Calculated properties

| formula | system | method | remark | E_th (thermochemical, 0 K) [eV] |
|---|---|---|---|---|
| gas-phase DEA channel CF2ClCF2Cl + e⁻ → CF2ClCFCl⁻ (as loosely bound fragments) + F | parent molecule: 1,2-dichlorotetrafluoroethane | r2SCAN-D4//ωB97X-D3(BJ) | not checked against measurements | 2.45 |
| gas-phase dissociative ionization e⁻ + TiMeCl2 → TiMeCl + Cl⁺ + 2 e⁻ | - | r2SCAN-D4//ωB97X-D3(BJ) | not checked against measurements | 17.96 |
| gas-phase dissociative ionization e⁻ + InH(NEt2) → In(NEt2)⁺ + H + 2 e⁻ | - | B2GP-PLYP-D3(BJ)//ωB97X-D3(BJ) | not checked against measurements | 7.64 |
| gas-phase EI fragmentation pathway AlH3 + e⁻ → AlH2 + H⁺ + 2e⁻ | - | r2SCAN-D4//ωB97X-D3(BJ) | not checked against measurements | 17.02 |
| gas-phase dissociative ionization e⁻ + SiH3(iPr-amd) → SiH3⁺ + iPr-amd + 2 e⁻ | iPr-amd: N,N'-diisopropylacetamidinato | ωB97M-V//ωB97X-D3(BJ) | not checked against measurements | 11.90 |
| electron-impact cracking of TaH2Cl gas to TaHCl⁺ + H + 2e⁻ | - | r2SCAN-D4//ωB97X-D3(BJ) | not checked against measurements | 10.65 |
| gas-phase dissociative ionization e⁻ + GaH(OMe)2 → Ga(OMe)2 + H⁺ + 2 e⁻ | - | PBE0-D3(BJ)//ωB97X-D3(BJ) | not checked against measurements | 16.87 |
| electron-impact dissociative attachment of SnH2(PH3) gas forming SnH(PH3) and H⁻ | - | CCSD(T)//ωB97X-D3(BJ) | not checked against measurements | 1.95 |
| the gas-phase dissociative electron attachment e⁻ + NHSiMe3 → SiMe3⁻ + NH | parent molecule: trimethylsilylaminyl radical | ωB97M-V//ωB97X-D3(BJ) | not checked against measurements | 3.09 |
| the gas-phase ion-pair formation e⁻ + Hf(OMe)3(SMe) → Hf(OMe)3⁺ + SMe⁻ + e⁻ | - | ωB97M-V//ωB97X-D3(BJ) | not checked against measurements | 8.03 |
| electron-impact dissociative attachment of CH2FCHF2 gas forming CH2FCHF and F⁻ | parent molecule: 1,1,2-trifluoroethane | PBE0-D3(BJ)//ωB97X-D3(BJ) | not checked against measurements | 1.68 |
| H⁻ + RuH2⁺ (rearranged) ion-pair channel of gas-phase RuH3 under electron impact | - | PBE0-D3(BJ)//ωB97X-D3(BJ) | not checked against measurements | 9.29 |
| gas-phase dissociative ionization e⁻ + PhEt → Ph⁺ + C2H5 + 2 e⁻ | parent molecule: ethylbenzene | r2SCAN-D4//ωB97X-D3(BJ) | - | 12.16 |
| electron-impact dissociative attachment of IrOBr4 gas forming IrOBr3 and Br⁻ | - | PBE0-D3(BJ)//ωB97X-D3(BJ) | not checked against measurements | -2.22 |
| the gas-phase dissociative ionization e⁻ + ClO2F → ClOF⁺ + O + 2 e⁻ | - | CCSD(T)//ωB97X-D3(BJ) | not checked against measurements | 13.73 |
| the gas-phase dissociative electron attachment e⁻ + GeF2(NH2) → GeF2⁻ + NH2 | - | r2SCAN-D4//ωB97X-D3(BJ) | not checked against measurements | 0.58 |
| the gas-phase dissociative electron attachment e⁻ + SiF2(OH)2 → SiF(OH)2⁻ + F | - | PBE0-D3(BJ)//ωB97X-D3(BJ) | not checked against measurements | 5.25 |
| gas-phase ion-pair formation e⁻ + Al(iBu)Cl2 → AlCl2⁻ + iBu⁺ (rearranged) + e⁻ | - | r2SCAN-D4//ωB97X-D3(BJ) | not checked against measurements | 7.50 |
| the gas-phase dissociative ionization e⁻ + TiHF3 → TiHF2 + F⁺ + 2 e⁻ | - | PBE0-D3(BJ)//ωB97X-D3(BJ) | not checked against measurements | 23.25 |
| gas-phase ion-pair formation e⁻ + Rh(hfac)(C2H4) → Rh(hfac)⁻ + C2H4⁺ + e⁻ | hfac: hexafluoroacetylacetonato | r2SCAN-D4//ωB97X-D3(BJ) | not checked against measurements | 10.29 |
| gas-phase dissociative ionization e⁻ + disilazane → SiH3NHSiH2 + H⁺ + 2 e⁻ | - | r2SCAN-D4//ωB97X-D3(BJ) | not checked against measurements | 17.27 |
| gas-phase dissociative ionization e⁻ + Te(iPr)F → Te(iPr)⁺ + F + 2 e⁻ | - | ωB97M-V//ωB97X-D3(BJ) | not checked against measurements | 11.68 |
| gas-phase ion-pair formation e⁻ + GeH3Ph → GeH3⁻ + Ph⁺ + e⁻ | - | ωB97M-V//ωB97X-D3(BJ) | not checked against measurements | 10.16 |
| gas-phase dissociative electron attachment e⁻ + Ti(OtBu)3 → Ti(OtBu)2⁻ + OtBu | - | PBE0-D3(BJ)//ωB97X-D3(BJ) | not checked against measurements | 4.18 |
| gas-phase EI fragmentation pathway HCOF + e⁻ → HCO + F⁺ + 2e⁻ | - | CCSD(T)//ωB97X-D3(BJ) | not checked against measurements | 22.44 |
| gas-phase dissociative electron attachment e⁻ + RuCpMe(CO) → RuMe(CO) + Cp⁻ | - | PBE0-D3(BJ)//ωB97X-D3(BJ) | not checked against measurements | 1.91 |
| the gas-phase dissociative ionization e⁻ + TaCl2I → TaCl2 + I⁺ + 2 e⁻ | - | B2GP-PLYP-D3(BJ)//ωB97X-D3(BJ) | not checked against measurements; includes a large, rough spin-orbit shift; a ground state's spin is unsure | 13.70 |
| the gas-phase dissociative ionization e⁻ + Pt(CO)2(CNMe) → Pt(CO)(CNMe)⁺ + CO + 2 e⁻ | CNMe: methyl isocyanide | r2SCAN-D4//ωB97X-D3(BJ) | not checked against measurements | 9.31 |
| O⁻ + MoO(NH2)⁺ ion-pair channel of gas-phase MoO2(NH2) under electron impact | - | B2GP-PLYP-D3(BJ)//ωB97X-D3(BJ) | not checked against measurements | 12.95 |
| gas-phase EI fragmentation pathway PbI4 + e⁻ → PbI3 + I⁺ + 2e⁻ | - | r2SCAN-D4//ωB97X-D3(BJ) | not checked against measurements | 11.82 |
| gas-phase dissociative ionization e⁻ + FeCpEt(CO) → FeEt(CO)⁺ (rearranged) + Cp + 2 e⁻ | - | r2SCAN-D4//ωB97X-D3(BJ) | not checked against measurements; a ground state's spin is unsure | 10.60 |
| the gas-phase dissociative ionization e⁻ + RhBr → Rh⁺ + Br + 2 e⁻ | - | B2GP-PLYP-D3(BJ)//ωB97X-D3(BJ) | not checked against measurements; includes a large, rough spin-orbit shift; an atom's spin-orbit lowering may be too small | 10.46 |